Calculated properties

We ran binary-encounter-Bethe (BEB) theory on Hartree-Fock orbitals with an ωB97M-V threshold on gaseous Ge(NHMe)(NEtMe) (name: (ethylmethylamido)(methylamido)germanium) (remark: this method missed its lab check) and found that its maximum total EI cross section is 19.1 Å².
We ran optB88-vdW on rev-vdW-DF2 geometries on an ordered monolayer of the carboxylic acid C12H22O2 (R-COOH → RCOO* + H*, R = undec-10-enyl, H* on a surface anion) on unfunctionalized AlN(10-10) (coverage 3.24 molecules nm⁻², 1 per surface cell) (remark: this kind of calculation missed its lab check; such changes were mostly too negative) and found that its vacuum level shift ΔE_vac on coating, excluding band bending is -1.27 eV.
When the reaction Ni(acac)2* → Ni(CH3C(O)CHC(CH2)O)(acac)* + H* on Al-terminated Ni2Al3(10-11) (acac: acetylacetonate) is calculated with optB88-vdW//rev-vdW-DF2 (remark: the same calculation in rev-vdW-DF2 missed its lab check), the energy barrier for the surface reaction from the adsorbed initial state is 0.83 eV and the transition-state energy relative to the gas-phase reactant is -4.93 eV.
When (Y, W)-codoped t-Hf₀.₅Zr₀.₅O₂ (P42/nmc) with dopants on 6.25% and 3.12% of cation sites, respectively (stress-free, Zr₁₅Hf₁₄Y₂WO₆₄ SQS supercell, one configuration) is calculated with LDA (remark: not checked against measurements), the average high-frequency dielectric constant ε∞ is 5.41.
When the reaction HCHO* → CH2* + O* on Ir(111) precovered with 1.9 (Cp) per nm² (1.61 nm² cell) is calculated with rev-vdW-DF2 (remark: this method missed its lab check on clean surfaces' barriers; an adsorbed state may be short-lived; the layer has a lower arrangement that the search missed), the reverse activation energy relative to the separately adsorbed products is 1.16 eV.
When P at the coincidence-site interface formed by Cu(111) and wurtzite-type AlN(000-1) with N termination (0.72 nm² of interface per solute atom, surface cell ratio 13:9, relative rotation 13.9°, residual AlN strain -2.2% / -2.2%) is calculated with r2SCAN (remark: this method missed its lab check; an idealized interface, with no sites tried inside the AlN; the cell's two interfaces act on each other across the thin layer; the fracture surfaces are metastable; the conductor would break within itself first), the effect of solute on work of separation, per solute atom, Rice-Wang (positive = cohesion-enhancing, negative = embrittling), Cu-side fracture surface carrying the solute is -1.20 eV and the ΔW_sep per unit area, solute staying with the Cu slab on separation is -0.27 J m⁻².
We ran DD-r2SCAN on substitutional Se neighboring substitutional Se in Si (lowest-energy structure taken separately for each charge) and found that its transition level ε(+1/0) measured from the VBM is 0.92 eV, its pressure coefficient of the (+1/0) charge transition level with respect to the valence band edge is -10 meV/GPa and its linear pressure coefficient of E_CBM − ε(+1/0) is -7 meV/GPa.
When an added La atom in a-Ta₃N₅ (charge q = +3, EF − E_VBM = Eg/2, mean of the per-cell minimum-energy sites) is calculated with DD-PBE0 on r2SCAN geometries (remark: not checked against measurements; a learned potential made the glass), the solution energy relative to a free lanthanum atom is -10.06 eV.
We ran r2SCAN+rVV10 on rev-vdW-DF2 geometries on an ordered monolayer of the phosphonic acid C8H19O3P (R-PO(OH)2 → RPO3H* + ½ H2, R = octyl) on unfunctionalized ZrN(100) (remark: not checked against measurements; a small difference, which magnifies errors) and found that its reaction energy ΔEr per molecule inserted into the monolayer (from 3.18 to 3.82 molecules/nm², negative if downhill) is -4.7 eV and its reaction energy ΔEr per molecule inserted into the monolayer (from 3.82 to 4.77 molecules/nm², negative if downhill) is -4.8 eV.
We ran HSE06 on Si on N's site next to Ti on Si's site in β-Si3N4 (P63/m) (charge +3, spin 1, on the N site with 3 Si at a mean 1.74 Å, about Cs symmetry, nucleus: Si with 4 N at 1.70 to 1.76 Å, 2.8 Å from the atom with the most spin) (remark: the isotropic part lacks core polarization) and found that its isotropic hyperfine interaction with the ²⁹Si nucleus is -1.38 MHz and its b(²⁹Si) (A∥ = a + 2b) is -0.56 MHz.
We ran PBEsol + Kubo-Greenwood on W randomly substituted for Al in NiAl intermetallic (Pm-3m) (2.8 defects per 100 lattice sites, i.e. 6% of the Al sublattice, static lattice, directionally averaged) and found that its ρ0 is 47.8 μΩ-cm and its residual electrical resistivity normalized by defect concentration is 17 μΩ cm per % of sites.
We ran HSE06 ΔSCF on r2SCAN geometries on O on N's site next to S on N's site in BN (F-43m) (charge 0, atom: S with 4 B at 1.80 to 1.92 Å, part of the defect) (remark: such values missed their lab check, which had only other elements) and found that its ΔEB(S 2p) relative to S_N (q = +1) is -0.81 eV.